Computed values

restructured a-Si3N4 bearing F and NH, with 1.7 HF nm⁻² adsorbed, 1.16 nm² slab cell by rev-vdW-DF2//r2SCAN+rVV10 (remark: a rebuilt layer, which a real surface needn't reach; one patch of a glass that a learned potential made) => vacuum-level shift ΔE_vac from the unmodified surface, with the slab-interior potential as reference -0.36 eV
HF-loaded (4.1 per nm²) GaN(10-10) with one NH2 bound to each top Ga and one H bound to each top N, 0.99 nm² slab cell by RPBE//r2SCAN+rVV10 => vacuum-level shift ΔE_vac from the unmodified surface, with the slab-interior potential as reference -0.21 eV
fluorinated anatase TiO2(101) (F_term = 5.2 nm⁻², F_br = 5.2 nm⁻²) after exchanging 2.6 O nm⁻² for 2 F each, 1.16 nm² slab cell by RPBE//r2SCAN+rVV10 (remark: a rebuilt layer, which a real surface needn't reach) => vacuum-level shift ΔE_vac from the unmodified surface, with the slab-interior potential as reference -0.06 eV
siloxane-bridged α-quartz SiO2(0001) with 7.0 HBr/nm² adsorbed on the bare surface, 1.44 nm² slab cell by r2SCAN+rVV10 (remark: a rebuilt layer, which a real surface needn't reach) => vacuum-level shift ΔE_vac from the unmodified surface, with the slab-interior potential as reference -0.55 eV
F/Si(111), coverage 1.3 F nm⁻², adsorbed on the clean 2×2 adatom/rest-atom reconstruction, 1.53 nm² slab cell by HSE06//r2SCAN+rVV10 (remark: r2SCAN+rVV10 missed its lab check on level shifts) => vacuum-level shift ΔE_vac from the unmodified surface, with the slab-interior potential as reference 0.27 eV
initially bare GaAs(110), after adsorbing 0.7 HBr per nm², 1.35 nm² cell by RPBE//r2SCAN+rVV10 (remark: r2SCAN+rVV10 missed its lab check on level shifts) => vacuum-level shift ΔE_vac from the unmodified surface, with the slab-interior potential as reference 0.25 eV
amorphous Al2O3 with 2.7 HBr nm⁻² adsorbed on the clean surface, 1.11 nm² slab cell by r2SCAN+rVV10 (remark: a rebuilt layer, which a real surface needn't reach; one patch of a glass that a learned potential made) => vacuum-level shift ΔE_vac from the unmodified surface, with the slab-interior potential as reference 0.04 eV
4H-SiC(11-20) with 1.9 Cl per nm² adsorbed onto the initially bare surface, 1.07 nm² slab cell by HSE06//r2SCAN+rVV10 (remark: r2SCAN+rVV10 missed its lab check on level shifts) => vacuum-level shift ΔE_vac from the unmodified surface, with the slab-interior potential as reference 0.26 eV
a rearranged form of hydroxylated tetragonal SrTiO3(001), SrO-ended, with OH that bridge two Sr and lattice OH, after replacing 0.8 OH per nm² by F, 1.21 nm² cell by HSE06//r2SCAN+rVV10 => vacuum-level shift ΔE_vac from the unmodified surface, with the slab-interior potential as reference 0.28 eV
N-adsorbed InP(110) (θ = 4.1 N/nm², initially adsorbate-free surface), 1.47 nm² slab cell by rev-vdW-DF2//r2SCAN+rVV10 (remark: a rebuilt layer, which a real surface needn't reach; r2SCAN+rVV10 missed its lab check on level shifts) => vacuum-level shift ΔE_vac from the unmodified surface, with the slab-interior potential as reference -0.18 eV
reconstructed hydroxylated hexagonal La2O3(0001) (OH-terminated) with 7.5 OH/nm² replaced by Br, 1.20 nm² slab cell by rev-vdW-DF2//r2SCAN+rVV10 (remark: a rebuilt layer, which a real surface needn't reach) => vacuum-level shift ΔE_vac from the unmodified surface, with the slab-interior potential as reference 1.97 eV
Ge(110), with one H on each top Ge atom, after adsorbing 8.8 H per nm², 1.36 nm² cell by HSE06//r2SCAN+rVV10 (remark: a rebuilt layer, which a real surface needn't reach; r2SCAN+rVV10 missed its lab check on level shifts) => vacuum-level shift ΔE_vac from the unmodified surface, with the slab-interior potential as reference 0.08 eV